- Y2ZrPd9 [P4/mmm, no. 123], platinum substituting for palladium (site 4 of 4), 1 in 18: GGA-PBEsol N(E) within ~0.4 eV of EF 0.474 states/eV per atom
- RuCo2Ni3Al6 [P2/m], In substituting for Al (site 2 of 3), 16.7% In: r²SCAN N(E) within ~0.4 eV of EF 0.366 states/eV per atom, spin polarization near EF 14.78 %, total magnetic moment per cell 1.197 μB, largest atomic spin magnetic moment 0.772 μB
- Y6InTe5 [C2/m, no. 12]: r²SCAN+SOC N(E) within ~0.4 eV of EF 0.413 states/eV per atom
- CaZrIr2 [P4/mmm], neutral Zr-on-Ir antisite, 32-atom cell: HSE N(E) within ~0.4 eV of EF 0.353 states/eV per atom
- Gd3Ag3SiGe2 [P-6, no. 174]: r²SCAN N(E) within ~0.4 eV of EF 0.185 states/eV per atom, spin polarization near EF 5.65 %, VRH shear modulus G 52.81 GPa, aggregate Young's modulus Y (VRH) 132.1 GPa, highest Gamma-point phonon wavenumber of the calculated cell 269.2 cm^-1, largest atomic spin magnetic moment 7.093 μB
- Ta3W2Fe [P4/mmm, no. 123], copper substituting for iron, 1 in 4: GGA-PBEsol N(E) within ~0.4 eV of EF 0.717 states/eV per atom, spin polarization near EF 8.26 %, total magnetic moment per cell 1.261 μB, largest atomic spin magnetic moment 0.822 μB
- Hf4InTe8 [R-3m], neutral In interstitial, 26-atom cell: MS1 N(E) within ~0.4 eV of EF 0.393 states/eV per atom
- Mg2YCu2Ge2 [R-3m, no. 166], tin substituting for germanium, 1 in 8: GGA-PBEsol N(E) within ~0.4 eV of EF 0.229 states/eV per atom